Calculations on PdLi2Si (space group P4_2/mmc) with r²SCAN yield a mass per unit volume of 4.78 g/cm3, an energy relative to competing phases of 25 meV/atom, an atomisation energy per atom of 3.50 eV per atom and a density of states at the Fermi level of 0.16 per eV per atom.
Calculations on Gd2O3 (space group C2/m) with r²SCAN yield a mass per unit volume of 8.33 g/cm3, an energy relative to competing phases of 26 meV/atom and an atomisation energy per atom of 7.01 eV per atom. As measured, Gd2O3 (cubic, Ia-3) has a density of 7.41 g/cm³.
Calculations on CuGa6AsS5 (space group P31m) with r²SCAN yield a mass per unit volume of 4.11 g/cm3 and an atomisation energy per atom of 3.53 eV per atom.
With r²SCAN, we obtain for Ag (space group C2/m) a mass per unit volume of 10.26 g/cm3, an energy relative to competing phases of 27 meV/atom, an atomisation energy per atom of 2.84 eV per atom and a density of states at the Fermi level of 0.26 per eV per atom. Experiment gives Ag (Fm-3m) a cohesive energy of 284 kJ/mol (0 K). Experiment gives Ag (cubic close-packed, Fm-3m) a density of 10.5 g/cm³.
With r²SCAN, we obtain for Nb2HfON4 (space group Cmc2_1) a mass per unit volume of 6.86 g/cm3, an energy relative to competing phases of 22 meV/atom and an atomisation energy per atom of 6.85 eV per atom.
With r²SCAN, we obtain for Ta16B15 (space group C2) a mass per unit volume of 14.14 g/cm3, an energy relative to competing phases of 57 meV/atom, an atomisation energy per atom of 7.91 eV per atom and a density of states at the Fermi level of 0.25 per eV per atom.
With r²SCAN, we obtain for Sc7BiSe12 (space group C2/m) a mass per unit volume of 4.82 g/cm3, an energy relative to competing phases of 18 meV/atom and an atomisation energy per atom of 4.80 eV per atom.
With r²SCAN, we obtain for Ni2La3C2 (space group I-4m2) a mass per unit volume of 6.17 g/cm3, an atomisation energy per atom of 5.47 eV per atom and a density of states at the Fermi level of 0.667 per eV per atom.
Calculations on Ti3Al2MgO10 (space group Amm2) with r²SCAN yield a mass per unit volume of 3.68 g/cm3, an energy relative to competing phases of 21 meV/atom and an atomisation energy per atom of 6.48 eV per atom.
Calculations on CdGeP2 (space group Pna2_1) with r²SCAN yield a mass per unit volume of 4.56 g/cm3 and an atomisation energy per atom of 3.10 eV per atom. In experiments on CdGeP2 (chalcopyrite, I-42d), the density is 4.48 g/cm³.
Calculations on WOI4 (space group I4/m) with r²SCAN yield a mass per unit volume of 5.96 g/cm3, an energy relative to competing phases of 1 meV/atom and an atomisation energy per atom of 3.28 eV per atom.
With r²SCAN, we obtain for Be7SiN6 (space group Pmm2) a mass per unit volume of 2.89 g/cm3, an energy relative to competing phases of 91 meV/atom and an atomisation energy per atom of 5.46 eV per atom.
Calculations on AuSbS2 (space group C2/c) with r²SCAN yield a mass per unit volume of 5.81 g/cm3, an energy relative to competing phases of 26 meV/atom and an atomisation energy per atom of 3.17 eV per atom.
Calculations on ordered SnSb0.2As0.8 (space group R-3m) with r²SCAN yield a mass per unit volume of 6.79 g/cm3, an energy relative to competing phases of 43 meV/atom, an atomisation energy per atom of 3.06 eV per atom and a density of states at the Fermi level of 0.38 per eV per atom.
With r²SCAN, we obtain for TbB2C2 (space group P4/mbm) a mass per unit volume of 6.62 g/cm3, an energy relative to competing phases of -53 meV/atom and a density of states at the Fermi level of 0.18 per eV per atom.
Calculations on Sc2MgS4 (space group Fd-3m) with r²SCAN yield a mass per unit volume of 2.66 g/cm3, an energy relative to competing phases of -14 meV/atom and an atomisation energy per atom of 5.15 eV per atom.